Simulation summary

- Na2Bi2Se3S [Imm2]: LDA (remark: doubtful: the k-points may have missed a band edge, or a crossing of bands) conduction-band effective mass 0.10 m0
- TlPbI3 [Cmcm], (110) surface, 17.5 Å film: HSE03 IP 6.38 eV
- HfO2 [P42/nmc], (100) surface, 3.6 Å film: PBE+rVV10L calculated band-gap energy 3.83 eV; vs measured: bulk HfO2 (monoclinic, P21/c): band gap 5.8 eV
- Mo4S3Te5 [P3m1, No. 156]: rev-vdW-DF2 a-axis lattice constant 3.393 angstrom, cell length c 26.70 angstrom
- Zr2N [P4_2/mnm, No. 136], (100) face, 8.1 Å film: PBEsol mean nearest-neighbour (NN) spacing 2.211 angstrom, height difference between the highest and lowest nuclei in the film 6.922 angstrom, minimum atomic pair distance r_min 2.124 angstrom
- Ti6C5N [C2/m], S substituting for C (site 1 of 3), 1 in 15: PBE (remark: doubtful: it includes the strain energy of another functional's geometry) substitution energy E_sub -0.05 eV
- Ge2SiN4 [I-42d, No. 122], neutral nitrogen vacancy, 28-atom cell: PBE+D3(BJ) calculated widest gap in the density of states around E_F 0.747 eV, calculated energy separation between the highest filled and lowest empty states 0.000 eV
- Zn3Li [P6_3/mmc, No. 194], (0001) face, 4.4 Å film: PBE mean nearest-neighbour (NN) spacing 2.698 angstrom, height difference between the highest and lowest nuclei in the film 3.042 angstrom, minimum atomic pair distance r_min 2.663 angstrom